Simulation summary

| Formula | Functional | Scattering efficiency of the strongest Raman-active phonon [×10⁻⁹ per cm per sr] | sum of the scattering efficiencies of all Raman lines [×10⁻⁹ per cm per sr] |
|---|---|---|---|
| Cu3Au-type RhMn₃ | r2SCAN | 0 | 0 |
| rock-salt nickel(II) oxide | r2SCAN+U | 0 | 0 |